Calculated properties

Ag migration along the fcc Ir Σ11 (113)[11̄0] symmetric tilt GB was studied in DFT-r2SCAN (remark: this method missed its lab check), where its activation energy for migration of the Ag–vacancy pair on Ir sites along [11̄0] equals 1.75 eV and its activation energy for migration of the Ag–vacancy pair on Ir sites along [332̄] equals 2.74 eV. the gas-phase abstraction SiH(N(CH3)2)3 + NH2 → Si(N(CH3)2)3 + NH3 was studied in transition-state theory with Eckart tunneling on ωB97M-V//ωB97X-D3(BJ), where its log10 of the reaction efficiency k/k_coll at 100 °C in the high-pressure limit equals -5.4, its log10 of the reaction efficiency k/k_coll at 200 °C in the high-pressure limit equals -5.1, its log10 of the reaction efficiency k/k_coll at 300 °C in the high-pressure limit equals -4.8 and its log10 of the reaction efficiency k/k_coll at 400 °C in the high-pressure limit equals -4.6. Within ωB97M-V//ωB97X-D3(BJ), the gas-phase dissociation MgCp(SiMe3)⁻ → Mg(SiMe3) + Cp⁻ (remark: not checked against measurements; the ion is at best metastable) is found to have an energy change on dissociation at 0 K of 1.82 eV. Within transition-state theory with Eckart tunneling on r2SCAN-D4//ωB97X-D3(BJ), the gas-phase protolysis PtH(CH3)2Cp + H2 → PtH2(CH3)Cp + CH4 (remark: the same calculation in ωB97M-V missed its lab check on rates; part of the path wasn't followed, so the barrier may be higher) is found to have a log10 of the bimolecular rate constant in cm³/(molecule·s) at 100 °C (high-pressure limit) of -35.6, a log10 of the bimolecular rate constant in cm³/(molecule·s) at 200 °C (high-pressure limit) of -30.6, a log10 of the bimolecular rate constant in cm³/(molecule·s) at 300 °C (high-pressure limit) of -27.4 and a log10 of the bimolecular rate constant in cm³/(molecule·s) at 400 °C (high-pressure limit) of -25.1.